crystal & space group & case & method & remark & net magnetic moment μ [μ_B/atom] \\
\hline
AgMnInTe3 & P1 & - & r²SCANh & - & 0.00 \\
Al1 Co3 V2 & P4/mmm & - & optPBE-vdW & - & 0.67 \\
Cu1 O3 Si1 & Pmma & -1.5% uniaxial strain along [010] & LDA+U & not the ground state & 0.20 \\
Ni1 O2 Sn1 & P6₃/mmc & - & LDA+SOC & not the ground state & 0.34 \\